## reaction Ru(C6H6)(chd)* → Ru(cyclo[CH2CHCHCHCHCH])(C6H6)* + H* on Ru(10-15) precovered with 5.9 NH per nm², 1.69 nm² cell, chd: 1,3-cyclohexadiene
harmonic transition-state theory on r2SCAN+rVV10//rev-vdW-DF2 results
remark: the same calculation in rev-vdW-DF2 missed its lab check on clean surfaces' barriers; the barrier may be far too high, as the path may not begin at the reactant's lowest pose; the layer rearranges into a higher form than its reference, and a lower one may exist; the search may have missed a lower arrangement of the layer; DFT didn't follow the whole path; may be too fast, as any rise to the separated fragments isn't counted
log10 of the reaction probability per collision from the gas (300 °C, if the layer doesn't block it): 0.0

## the reaction HCHO* → CH2* + O* on Mo(110) precovered with 6.2 Br per nm², 1.12 nm² cell
harmonic transition-state theory on optB88-vdW//rev-vdW-DF2 results
remark: the same calculation in rev-vdW-DF2 missed its lab check on clean surfaces' barriers; any barrier to entering the layer is left out
log10 of the reaction probability per collision from the gas (300 °C, if the layer doesn't block it): 0.0